DFT results

Calculations on the gas-phase dissociative electron attachment e⁻ + SiF(NMe2)3 → SiF(NMe2)2⁻ + NMe2 with PBE0-D3(BJ)//ωB97X-D3(BJ) (remark: not checked against measurements) yield a 0 K thermochemical threshold energy of 2.93 eV. Calculations on gas-phase negative ion formation via e⁻ + SbOBr3 → SbOBr2⁻ + Br with r²SCAN-D4//ωB97X-D3(BJ) (remark: not checked against measurements) yield a 0 K thermochemical threshold energy of -1.85 eV. With ωB97M-V//ωB97X-D3(BJ), we obtain for the gas-phase DEA pathway of Zn(SH)2 with Zn(SH)⁻ as the ionic fragment and SH as the neutral fragment (remark: not checked against measurements) a 0 K thermochemical threshold energy of 1.83 eV. Calculations on ion-pair production in the gas phase (e + AlH3(NH3) → AlH2(NH3)⁺ + H⁻ + e) with ωB97M-V//ωB97X-D3(BJ) (remark: not checked against measurements) yield a 0 K thermochemical threshold energy of 8.44 eV. Calculations on the gas-phase dissociative ionization e⁻ + HNiPr2 → NHiPr⁺ (rearranged) + iPr + 2 e⁻ (parent molecule: diisopropylamine) with r²SCAN-D4//ωB97X-D3(BJ) yield a 0 K thermochemical threshold energy of 7.91 eV. Calculations on the AsH3-loss channel in gas-phase electron ionization of GaH3(AsH3) yielding 2 electrons and GaH3⁺ as loosely associated fragments with r²SCAN-D4//ωB97X-D3(BJ) (remark: not checked against measurements) yield a 0 K thermochemical threshold energy of 10.58 eV. With PBE0-D3(BJ)//ωB97X-D3(BJ), we obtain for the gas-phase dissociative ionization e⁻ + GeMe(OMe) → Ge(OMe) + CH3⁺ + 2 e⁻ (remark: not checked against measurements) a 0 K thermochemical threshold energy of 12.72 eV. With ωB97M-V//ωB97X-D3(BJ), we obtain for the gas-phase dissociative ionization e⁻ + iPr-fmd → (CH3)2CHNCHNC(CH3)2 + H⁺ + 2 e⁻ (parent molecule: the neutral radical of the N,N'-diisopropylformamidinato ligand) (remark: not checked against measurements) a 0 K thermochemical threshold energy of 14.87 eV. With ωB97M-V//ωB97X-D3(BJ), we obtain for the gas-phase dissociative ionization e⁻ + TaCl2(NMe2) → TaCl2⁺ + NMe2 + 2 e⁻ (remark: not checked against measurements; a ground state's spin is unsure; spin-contaminated) a 0 K thermochemical threshold energy of 11.82 eV. With PBE0-D3(BJ)//ωB97X-D3(BJ), we obtain for gas-phase negative ion formation via e⁻ + SbOF → SbO⁻ + F (remark: not checked against measurements) a 0 K thermochemical threshold energy of 2.95 eV. With ωB97M-V//ωB97X-D3(BJ), we obtain for the gas-phase electron-impact dissociative ionization TaCl5(PH3) + e⁻ → Cl⁺ + TaCl4(PH3) + 2e⁻ (remark: not checked against measurements) a 0 K thermochemical threshold energy of 16.53 eV. Calculations on electron-impact ion-pair formation from gas-phase AsH2(CF3) giving rearranged AsH(CF3)⁺ and H⁻ with PBE0-D3(BJ)//ωB97X-D3(BJ) (remark: not checked against measurements) yield a 0 K thermochemical threshold energy of 11.33 eV.